First-principles data

## hafnium titanate (HfTiO4) in #18, (0 1 0)-oriented surface, slab thickness = 5.1 Å
HSE results
electron affinity χ: 3.21 eV

## Pt2Pd4Ge3 in #38
GGA-PBE results
D(E) averaged from about 0.4 eV below to about 0.4 eV above EF: 0.244 states/eV per atom
mixing energy relative to Pt2Ge and Pd2Ge in the P-62m structure: -29.09 meV atom⁻¹